DFT results

Formula, Symmetry, Case, Method, Remark, Result
monoclinic LaTaO4(001), -, slab thickness = 7.6 Å, revPBE, doubtful: it includes the strain energy of another functional's geometry, E_surf 0.60 J/m^2
Li2O, Fm-3m, "(111) surface, 15.9 Å film", DFT-LDA, -, theoretical E_g^dir 3.413 eV
InS, P6_3/mmc, "2D sheet, thickness of 2 layers", r2SCAN meta-GGA, -, VBM depth below vacuum 6.39 eV
ordered Mg0.5Zn0.5O, Amm2, "neutral interstitial oxygen (O_i), -0.5% biaxial (10-10) strain, 32-atom supercell, elemental reference states", DFT (PBEsol), -, formation enthalpy 1.71 eV
Ta2PdS6, C2/m, "2D sheet, 1-layer slab", rev-vdW-DF2, -, cleavage energy E_cl 0.44 J/m^2
ilmenite-type LiAsO3, -, "germanium-on-arsenic substitution (Ge_As), substitution level 1/8", DFT-LDA, -, unit-cell edge length a 4.820 Å; c lattice constant 13.82 Å; ⟨d⟩ from the doped site to its 6 NNs 1.888 Å; change in average atomic volume 0.131 %
PtCrSb2, -, "slab cut parallel to the (10-10) plane, thickness ~7 Å, Bi replacing the outermost Sb atoms", AM05, -, work function 4.24 eV
1T-NbS2, -, "2D sheet, thickness of 2 layers", PBE+D3(BJ), -, work function 5.38 eV